When La4Bi3Te in #139 is calculated with GGA-PBEsol, the B0 is 55 GPa.